{"formula": "amorphous InGaZnO4 quenched at 270 K/ps", "case": "O atom (bonded to 2 Ga and 1 Zn; 2.93 Å from the defect) at interstitial H (charge +1; as a hydroxyl; nearest metals Ga at 2.5 Å, Zn at 2.5 Å, Ga at 2.7 Å, Ga at 3.4 Å and In at 3.4 Å)", "xc": "r2SCAN", "remark": "such values missed their lab check; a learned potential made the glass; the sign means little, as η is near 1", "electric quadrupole coupling constant C_Q of the O-17 nucleus [MHz]": 3.92, "electric-field-gradient (EFG) asymmetry η": 0.90}